Simulation summary

Zr2Hf4Mg3N3 [P-1] was studied in PET-OMAD-S (machine-learned potential) (remark: doubtful), where its ΔH_mix relative to MgZr2N (C2/m) and MgHf2N (C2/m) equals -0.290 meV atom⁻¹. Zr5HfMg3N3 [Cm] was studied in HISS (remark: doubtful), where its ΔH_mix relative to MgZr2N (C2/m) and MgHf2N (C2/m) equals -1.459 meV atom⁻¹.